Calculated properties

1. pristine Mo(110), Cl atom (in BCl2; bonded to B, and to 2 Mo of the surface) of the adsorbed product of the step BCl3 → BCl2* + Cl*, coverage 0.89 per nm²: RPBE ΔSCF on r2SCAN+rVV10 geometries (remark: its lab check passed, but had no case like this; the product may have lower forms) Cl 2p3/2 core-level binding energy (CLBE, Fermi-level reference, aligned to one measured peak) 199.91 eV
2. ordered GeSe$_{0.75}$S$_{0.25}$ (P$\bar{1}$), As-on-Ge substitution, an ordered alloy, on the 2i site with 1 S + 2 Se neighbours at a mean 2.53 Å: DD-RSH-CAM shortest As–S bond length, q = +1 2.29 angstrom, displacement of As from the lattice site in charge state +1 0.24 angstrom, shortest As–Se bond length, q = -1 2.44 angstrom, displacement of As from the lattice site in charge state -1 0.93 angstrom
3. dissociative electron attachment to gas-phase BH(OH$_2$) producing BH⁻ and H$_2$O: B2GP-PLYP-D3(BJ)//ωB97X-D3(BJ) (remark: not checked against measurements; a structure keeps a stray imaginary mode; the neutral has a lower form) thermodynamic threshold (T = 0 K) 0.16 eV
4. Li single atom on pristine 1H-phase NbS$_2$ monolayer, free-standing, at the transition state for passing through: rev-vdW-DF2 E$_{def}$ of the sheet 1.38 eV
5. hydrogen interstitial (H_i) in a-In-Ga-Zn-O with In:Ga:Zn = 1:3:6, mean over 4 sites with 1 In + 1 Zn around the site: DFT-HSE06 (remark: a learned potential made the glass; probably too shallow; leaves out levels buried in the valence band) position of the filled H Kohn–Sham state relative to the CBM at charge -1 -2.25 eV
6. gaseous Co(O2CH)2, name: bis(formato)cobalt: PBE0-D3(BJ)//ωB97X-D3(BJ) electronic energy difference E(doublet) − E(quartet) 0.60 eV
7. amorphous SiO$_2$ film surface with an areal OH density of 4.1/nm², reaction CF3COOH → O2CCF3* + H* (opening one of the surface's Si-O bonds), 1.45 nm² cell: r2SCAN+rVV10 (remark: one patch of a glass that a learned potential made; the slab has a lower form) q$_{Bader}$ of the reacting Si atom at the transition state 3.33 e, q$_{Bader}$ of the reacting H atom at the transition state 0.67 e
8. cerium-doped Pca2_1 ZrO$_2$ (6.25% of cation sites) with the dopants filling neighbouring cation planes perpendicular to the polar c axis successively, stress-free, Zr30Ce2O64 cell, single domain, axis 1 the long one and 3 along the polarization as counted from fluorite: DFT (LDA) (remark: not checked against measurements) piezoelectric tensor component d$_{33}$ -4.2 pm/V, piezoelectric tensor component d$_{31}$ -0.1 pm/V, piezoelectric tensor component d$_{32}$ -3.2 pm/V, piezoelectric tensor component d$_{15}$ -1.4 pm/V, piezoelectric tensor component d$_{24}$ 9.3 pm/V, effective thin-film piezoelectric constant d33,f, clamped in plane, along c -5.45 pm/V
9. gaseous VH3⁻, quartet, anion of: vanadium trihydride: ωB97X-D3(BJ) V–H distance (center to ligand) 1.810 angstrom, H–V–H angle 117 deg
10. gaseous Zn(O2CH), name: (formato)zinc: ωB97M-V//ωB97X-D3(BJ) Zn 4s character of the vertically ionized orbital 67 %, O 2p character of the vertically ionized orbital 17 %, weight of the vertical-ionisation hole orbital outside the span of the occupied free-atom shells 11 %, root-mean-square radius of the orbital emptied on vertical ionisation 1.8 angstrom
11. bare Cu(111) surface, reaction Ru(dmbd)(CO)3 → Ru(dmbd)(CO)2* + CO* (Ru(dmbd)(CO)3 = tricarbonyl(2,3-dimethylbutadiene)ruthenium) at a full inhibitor layer of acetylacetone (enol) (bound by Hacac → C5H7O2* + ½ H2; 2.7 per nm²), 1.48 nm² cell, gas at 10 Pa: transition-state theory on r2SCAN+rVV10 (remark: not checked against measurements; the inhibitors move aside, over an unknown barrier; with estimated vibrations) activation energy of the reaction from the adsorbed state, from the local Arrhenius slope at 250 °C 0.86 eV, log10 of the prefactor of the reaction from the adsorbed state in s⁻¹ at 250 °C 11.1, decadic logarithm of the rate coefficient in s⁻¹ for reaction out of the adsorbed state at 250 °C 2.8, base-10 logarithm of the reverse rate coefficient in s⁻¹ at 250 °C 11.7, log10 of the forward turnover frequency in s⁻¹ at 250 °C, neglecting the reverse reaction -6.8
12. silicon (Fd$\bar{3}$m), periodically ordered alloy containing 1 Ti_Si per 16 Si lattice sites, neutral Si15Ti cell of symmetry F-43m, in shear on (111) along [11-2], other stresses relaxed: DFT-PBEsol (remark: not checked against measurements; the structure may change to another form before the highest stress; the pure host may fail in another way; the functionals may not fail in the same way; earlier instabilities weren't tested) Δτ$_{ideal}$/τ$_{ideal}$(pure host) -51.7 %
13. amorphous indium gallium zinc oxide with an atomic ratio of In:Ga:Zn = 4:2:3, O atom (bonded to 3 In; to 3 In and 1 Zn without the defect; 2.50 Å from the defect) at an O vacancy holding two H (charge +2; as one H on metal and a hydroxyl; the missing O was bonded to 1 In, 1 Ga and 2 Zn; nearest metals Ga at 1.8 Å, Zn at 2.1 Å, In at 2.5 Å, Zn at 2.9 Å and Zn at 3.5 Å): LAK on r2SCAN geometries (remark: such values missed their lab check; a learned potential made the glass) ¹⁷O NMR quadrupolar coupling parameter C_Q 4.00 MHz
14. gas-phase ion-pair formation e⁻ + ZnMe(SiH3) → ZnMe⁺ + SiH3⁻ + e⁻: B2GP-PLYP-D3(BJ)//ωB97X-D3(BJ) (remark: not checked against measurements) thermodynamic threshold (T = 0 K) 8.91 eV
15. β-Ga2O3 (C2/m), interstitial N, net spin 2 μB at charge +1 and 1 μB at charge 0, in a metastable form at charge +1: DD-r2SCAN + one-dimensional multiphonon theory with HSE06 coupling (remark: other routes probably dominate; depends on where the coupling is taken; such values missed their lab check badly, and real capture can be far faster) σ$_n$ (direct multiphonon, 300 K, q = +1) 8.1e-17 cm²
16. the gas-phase dissociative electron attachment e⁻ + SiH2(OMe) → SiH(OMe) + H⁻: ωB97M-V//ωB97X-D3(BJ) (remark: not checked against measurements) thermodynamic threshold (T = 0 K) 1.41 eV